Calculations on substitutional Rh on the Si site in sinoite (disilicon dinitride oxide) with G₀W₀@r2SCAN + r2SCAN relaxation energies (remark: less sure for a partly filled d or f shell; the host's gap may be too narrow; not converged with the cell's size; not checked against measurements) yield an E(0/+) - E_VBM of 1.94 eV, an E(-/0) - E_VBM of 3.55 eV and an E(2-/-) - E_VBM of 4.73 eV.
With DD-RSH-CAM, we obtain for Zn at an interstitial site in Al7BN8 (Cm, no. 8) (chemically ordered alloy) (remark: a lower state may be missing; the guest may have taken a host atom's site; this method missed its lab check) an E(+/2+) - E_VBM of 3.44 eV, an E_CBM - E(+/2+) of 2.47 eV, an E(0/+) - E_VBM of 4.14 eV and an E_CBM - E(0/+) of 1.78 eV.
With r²SCAN, we obtain for substitutional Cr on the Si site in β-silicon nitride (most stable geometry for each charge state) (remark: not checked against measurements) an E(2-/-) - E_VBM of 3.77 eV, a pressure coefficient of the (-1/-2) transition level relative to the valence band maximum of 24 meV/GPa and a pressure coefficient of EC − ε(-1/-2) of -9 meV/GPa.
Calculations on Ge-for-Sn substitution in suspended single-layer SnSe with puckered (phosphorene-like) structure with dielectric-dependent range-separated hybrid r2SCAN (remark: an unsure charge correction; such values missed their lab check) yield an E(0/2+) - E_VBM of -0.01 eV, an E_CBM - E(0/2+) of 2.20 eV and a (+2/0) charge transition level relative to the vacuum level of -5.09 eV.
Calculations on substitutional Au on the Sn site in tetragonal tin monoxide with r2SCAN+rVV10 with HSE06 band edges (remark: an unsure finite-size correction; spin-orbit coupling matters here, and is left out; less sure for a partly filled d or f shell; a charge may not be stable; this method missed its lab check) yield an E(2-/-) - E_VBM of 0.19 eV and an E_CBM - E(2-/-) of 0.08 eV.
With rev-vdW-DF2, we obtain for F_Se–V_Se complex with both defects in the same Se plane of free-standing monolayer 2H-WSe2 (remark: the same atoms are lower as another defect; such values missed their lab check) an E(0/+) - E_VBM of 0.60 eV, an E_CBM - E(0/+) of 1.00 eV, a (+1/0) charge transition level relative to the vacuum level of -4.72 eV, an E(-/0) - E_VBM of 1.34 eV, an E_CBM - E(-/0) of 0.25 eV and a (0/-1) charge transition level relative to the vacuum level of -3.97 eV.
Calculations on Pd at an interstitial site in c-indium oxide with G₀W₀@r2SCAN + r2SCAN relaxation energies (remark: a lower state may be missing; less sure for a partly filled d or f shell; an unsure finite-size correction; the host's gap may be too narrow; not converged with the cell's size; not checked against measurements) yield an E(3+/4+) - E_VBM of 0.54 eV.
With HSE, we obtain for substitutional Ba on the Y site in cubic yttrium oxide (Ia-3, no. 206) (Wyckoff 8a site, 6-fold coordinated by O, mean neighbour distance 2.28 Å) (remark: the host's gap may be too narrow; not checked against measurements) an E(0/+) - E_VBM of 0.51 eV, an E_CBM - E(0/+) of 5.14 eV, an E(-/0) - E_VBM of 0.76 eV and an E_CBM - E(-/0) of 4.89 eV.
Calculations on Na at an interstitial site in InAl7N8 (Cm, no. 8) (chemically ordered alloy) with r2SCAN with HSE06 band edges + a hydrogenic model with r2SCAN's band mass (remark: a lower state may be missing; the host's gap may be too narrow) yield an E(0/+) - E_VBM of 4.48 eV and an E_CBM - E(0/+) of 0.05 eV.
Calculations on substitutional W on the Ga site in corundum-type gallium oxide with G₀W₀@r2SCAN + r2SCAN relaxation energies (remark: spin-orbit coupling matters here, and is left out; less sure for a partly filled d or f shell; the host's gap may be too narrow; not converged with the cell's size; not checked against measurements) yield an E(2+/3+) - E_VBM of 3.02 eV.
With DD-RSH-CAM, we obtain for substitutional P on the Mg site in rutile magnesium fluoride (P4_2/mnm, no. 136) (remark: the host's gap may be too wide) an E(+/3+) - E_VBM of 7.53 eV, an E_CBM - E(+/3+) of 6.67 eV, an E(0/+) - E_VBM of 9.98 eV, an E_CBM - E(0/+) of 4.23 eV, an E(-/0) - E_VBM of 10.42 eV and an E_CBM - E(-/0) of 3.78 eV.
With r2SCAN+rVV10 with HSE06 band edges + a hydrogenic model with r2SCAN's band mass, we obtain for substitutional Sc on the Ge site in α-germanium telluride (remark: spin-orbit coupling matters here, and is left out; less sure for a partly filled d or f shell; this method missed its lab check) an E(0/+) - E_VBM of 0.72 eV and an E_CBM - E(0/+) of 0.00 eV.
Measurements on Si (Fd-3m) find a defect level above the valence band of 0.9 eV (for O, acceptor (0/-), substitutional) and a defect level below the conduction band of 0.16 eV (for O, acceptor (-/0), off-centre substitutional site). With r2SCAN with HSE06 band edges, we obtain for substitutional O in Si (silicon) (remark: a less sure level) an E(-/0) - E_VBM of 0.89 eV and an E_CBM - E(-/0) of 0.25 eV.
With PBEsol on r2SCAN geometries, we obtain for one Tl interstitial in carbon-doped oxide (SiCOH) with one in four bridges being CH2 (lowest-energy site per supercell, averaged over supercells) (remark: not checked against measurements; the glass is a bond-switching model) an E(0/+) - E_VBM of 3.66 eV.
As measured, Ge (Fd-3m) has a defect level below the conduction band of 0.3 eV (for S, donor (+/0), substitutional). Calculations on substitutional S in Ge (germanium) (N↑ − N↓ equivalent to 1 μB at q = +1 and 0 μB at q = 0) with DD-r2SCAN (remark: it has rearranged away from the named sites) yield an E(0/+) - E_VBM of 0.42 eV and an E_CBM - E(0/+) of 0.28 eV.
Calculations on As at an interstitial site in 1T-hafnium disulfide (P-3m1, no. 164) with r2SCAN+rVV10 with HSE06 band edges (remark: a lower state may be missing; a charge may not be stable) yield an E(-/+) - E_VBM of 1.56 eV and an E_CBM - E(-/+) of 0.29 eV.
When InP (F-43m) is measured, the defect level above the valence band is 0.73 eV (for Rh, single acceptor, substitutional on cation site, hole trap, approximate, deep level transient spectroscopy). With G₀W₀@r2SCAN + r2SCAN+rVV10 relaxation energies, we obtain for substitutional Rh on the In site in InP (indium phosphide) (remark: less sure for a partly filled d or f shell; not converged with the cell's size; not checked against measurements) an E(0/+) - E_VBM of 0.77 eV and an E(-/0) - E_VBM of 0.99 eV.
With r2SCAN+rVV10 with HSE06 band edges, we obtain for Fe at an interstitial site in hexagonal boron nitride (remark: a lower state may be missing; less sure for a partly filled d or f shell; a charge may not be stable; the host's gap may be too narrow) an E(-/0) - E_VBM of 5.51 eV and an E_CBM - E(-/0) of 0.00 eV.
With dielectric-dependent range-separated hybrid r2SCAN, we obtain for Al_S in free-standing monolayer 2H-MoS2 (remark: such values missed their lab check) an E(2-/-) - E_VBM of 2.85 eV, an E_CBM - E(2-/-) of -0.10 eV and a (-1/-2) charge transition level relative to the vacuum level of -3.81 eV.
Calculations on substitutional B on the Ge site in Ge4Se3S (P-1, no. 2) (ordered alloy, Wyckoff position 2i, coordinated by 3 Se at an average distance of 2.55 Å) with r2SCAN+rVV10 with HSE06 band edges (remark: this method missed its lab check) yield an E(-/+) - E_VBM of 0.99 eV and an E_CBM - E(-/+) of 0.47 eV.
With HSE, we obtain for substitutional Cr on the Nb site in B-niobium pentoxide (C2/c, no. 15) (remark: less sure for a partly filled d or f shell; a charge may not be stable; the host's gap is unsure; this method missed its lab check) an E(-/0) - E_VBM of 1.73 eV, an E_CBM - E(-/0) of 2.44 eV, an E(2-/-) - E_VBM of 1.83 eV and an E_CBM - E(2-/-) of 2.34 eV.
With r²SCAN, we obtain for a Ga vacancy complexed with H at an interstitial site in GaN (gallium nitride) (N↑ − N↓ equivalent to 2 μB at q = 0 and 1 μB at q = -1) (remark: the spin is unsure; this method missed its lab check) an E(-/0) - E_VBM of 0.86 eV and an E_CBM - E(-/0) of 1.51 eV.
With DD-r2SCAN, we obtain for N on C's site in C (Fd-3m) (in its lowest form at each charge) an E(-/0) - E_VBM of 4.83 eV, a pressure coefficient of the (0/-1) transition level relative to the valence band maximum of 5 meV/GPa and a pressure coefficient of EC − ε(0/-1) of 0 meV/GPa.
With DD-r2SCAN, we obtain for substitutional P on the Si site complexed with H at an interstitial site in 4H-silicon carbide (P6_3mc, no. 186) (at the k site of the Si sublattice, magnetization 0 μB (charge state +2) and 1 μB (charge state +1), metastable geometry in charge state +1) (remark: one charge is never the lowest (negative U); it has rearranged away from the named sites; the pair isn't bound at some charges) an E(+/2+) - E_VBM of 2.30 eV and an E_CBM - E(+/2+) of 1.21 eV.